First-principles data

orthorhombic Sc4Cu4Al4In3Sn in Immm, No. 71
functional: DFT-HSE06
density of states N(E) averaged over approximately EF ± 0.4 eV: 0.412 states/eV per atom
ΔE_mix vs. Pmmm ScCuAlSn and Pmmm ScCuAlIn: -3.769 meV/atom

monoclinic Sr5Zn6 in C2/m, No. 12
functional: DFT-r2SCAN
density of states N(E) averaged over approximately EF ± 0.4 eV: 0.782 states/eV per atom

monoclinic Ti5Nb5Mo2 in C2/m, No. 12, vanadium-for-Nb substitution (next to 2 Mo, 4 Nb and 8 Ti), 20% V
functional: DFT-PBEsol
density of states N(E) averaged over approximately EF ± 0.4 eV: 1.440 states/eV per atom

tetragonal Pb2ZnReO6 in I4/m, No. 87
functional: WC
density of states N(E) averaged over approximately EF ± 0.4 eV: 0.427 states/eV per atom
spin polarisation of the electronic states near the Fermi level: 17.27 %
largest atomic spin magnetic moment: 0.311 μB

orthorhombic CaIrGaSn in Cmc2_1, No. 36
functional: DFT-HSE06
density of states N(E) averaged over approximately EF ± 0.4 eV: 0.359 states/eV per atom

tetragonal Pt9Sn2Bi in P4/mmm, No. 123, point defect Bi_Pt^× (site 4 of 4), 24-atom cell
functional: DFT-HSE06
density of states N(E) averaged over approximately EF ± 0.4 eV: 0.397 states/eV per atom

cubic perovskite BaMoO3 in Pm-3m, No. 221
functional: LAK
density of states N(E) averaged over approximately EF ± 0.4 eV: 0.454 states/eV per atom

HfTaNb in P3m1
functional: HSEsol
density of states N(E) averaged over approximately EF ± 0.4 eV: 0.983 states/eV per atom